DFT results

At the BLYP level, Rb1 Rh1 S2 (R-3m, rhombohedral) shows a harmonic mean of the directional hole effective masses of 1.162 m0.
At the GW (G₀W₀@PBEsol) level, Ag1 B1 Se2 (C2/c, monoclinic) shows a computed band-gap energy of 2.06 eV.
According to r²SCAN, Ge1 Hf1 Se8 Si2 (Cmm2, orthorhombic) (remark: without LO-TO splitting) has a highest-frequency Γ mode without LO–TO splitting of 315 cm⁻¹.
At the MS2 level, KNaCdTe2 (I-4m2) (on the lattice of KNaHgTe2) shows a computed Eg (direct) of 1.322 eV.